Calculated properties

r2SCAN run on Y₃In in Pm3̄m, no. 221 finished: color coordinate L* = 78, a* value = 3, CIE b* = 14, CIELAB chroma C* = 14
r2SCAN run on MnSnSb in Fmmm, no. 69 finished: color coordinate L* = 84, a* value = 2, CIE b* = 2, CIELAB chroma C* = 3
r2SCAN run on Nb6RhAl in Pm-3 finished: color coordinate L* = 84, a* value = 2, CIE b* = 1, CIELAB chroma C* = 2
r2SCAN+rVV10 run on Y₄BiAsTe₂ in P2/m, no. 10 finished: color coordinate L* = 61, a* value = -3, CIE b* = -4, CIELAB chroma C* = 4